Computed values

crystal, symmetry, functional, result
intermetallic Pt5NiCu4, P4/mmm, PET-OMat-S (machine-learned potential), shear modulus (Hill average) 64.63 GPa; Young's modulus (Hill average) 174.1 GPa; elastic constant C11 305.2 GPa; elastic constant C12 124.8 GPa; elastic constant C13 160.1 GPa; elastic constant C33 218.8 GPa
TaW3S7Te, P3m1, r2SCAN+D3(BJ), volume 19.1 Å³ per atom
K2CP2, I4/mmm, DFT (r2SCAN), formation energy -0.17 eV per atom
Sr4OSe3, P4/mmm, SevenNet-0 (machine-learned potential), shear modulus (Hill average) 25.64 GPa; Young's modulus (Hill average) 64.46 GPa; elastic constant C11 76.59 GPa; elastic constant C12 35.42 GPa; elastic constant C13 20.57 GPa; elastic constant C33 91.36 GPa